Calculated properties

PBEsol gives CuIn2 [Fm-3m] a density of 7.94 g/cm^3 and a D(E_F) of 0.33 per eV per atom.